Q: What does rev-vdW-DF2 give for atomic C on O-precovered Ir(111) (9.7 O/nm²) (supercell area of 1.03 nm²) (remark: the layer rearranges into a higher form than its reference, and a lower one may exist; the search may have missed a lower arrangement of the layer)?
A: The nearest surface Ir distance from adsorbate C is 1.91 Å.